We ran HSE06-D3(BJ)//r2SCAN+rVV10 with a ωB97M-V cluster correction on the etch step (*N)2(*NH)SiH + HF(g) + NH3(g) → (*N)2SiHF···*NH2 + NH3(g) (HF adding across the Si-N back bond (to *NH), with NH3 as the proton's relay) on β-Si₃N₄(0001) with 6.0 Si-H and 6.0 NH per 100 Å² (1.50 nm² surface cell) (remark: r2SCAN+rVV10 missed its lab check on barriers) and found that its reaction barrier measured from the adsorbed initial state is 1.15 eV, its E(TS) − E(separated reactants) is 0.11 eV, its reverse activation energy relative to the adsorbed products is 0.27 eV and its overall activation barrier including desorption (largest uphill energy difference from any state to a later one) is 1.15 eV.